Computed values

Compound, Symmetry, System, Functional, Remark, Result
CuPt₅, "C2/m, No. 12", -, r²SCAN, "metallic, and in good metals electrons carry most of the heat", bulk over shear modulus 3.46; longitudinal sound speed 4.24 km/s; transverse sound speed 1.94 km/s; mean sound speed 2.18 km/s; Debye temperature 265 K; minimum lattice thermal conductivity 0.75 W/(m K)
Pb₂BaCl₆, "P3̄1m, No. 162", -, HSE06, -, calculated least direct gap 4.56 eV; calculated band gap with spin-orbit coupling 3.93 eV; calculated least direct gap with spin-orbit coupling 3.93 eV
SbSe₂, "C2/m, No. 12", -, r2SCAN+rVV10, -, elastic constant (C46) 8.7 GPa
CdBaSb₂, "I4/mmm, No. 139", Mössbauer signal from 121Sb nuclei, r2SCAN+rVV10, -, mean isomer shift against InSb -0.58 mm/s